| formula | symmetry | method | mean distance from W to its 14 nearest neighbours [Å] |
|---|---|---|---|
| PtIrW4Nb2 | Pm | r2SCAN | 2.933 |